formula & space group & case & theory & remark & result \\
\hline
MnFeCo3Ni3 & #66 & -1% (001) biaxial strain & r2SCAN & - & magnetic moment 1.74 μB per atom \\
Ga6Al2P5Sb3 & R3m & - & vdW-DF-cx & doubtful: it includes the strain energy of another functional's geometry & formation energy -0.22 eV per atom \\
Si2H2Cl4 & P21/c & - & SevenNet-0+D3(BJ) (machine-learned potential) & - & volume 22.7 Å³ per atom \\
Ag7Cu & C2/m & - & LDA & doubtful: it includes the strain energy of another functional's geometry & formation energy 0.08 eV per atom \\
Pb5Zn2Se2Te5 & #160 & - & r2SCAN & - & volume 31.6 Å³ per atom \\
Ba3Cu & #65 & - & HSE06 & - & formation energy 0.06 eV per atom \\
GaTaO4 (gallium orthotantalate) & #65 & - & r2SCAN & - & transverse speed of sound in a polycrystal 3.714 km/s; elastic Debye temperature 556.3 K \\
BaSc2SnO6 & #123 & - & rSCAN & - & computed band gap 0.00 eV \\
Ca3LaRh4Sn8 & #8 & under 3 GPa & HSE06 & - & computed band gap 0.00 eV \\
Mn4FeCo3 & #47 & - & SevenNet-l3i5 (machine-learned potential) & - & formation energy 0.04 eV per atom \\
C32H30O8S2 & P-1 & at 1.5 GPa & HISS & - & computed band gap 1.26 eV \\
Y3PdNiCuSi3 & #174 & - & r2SCAN & - & formation energy -0.74 eV per atom \\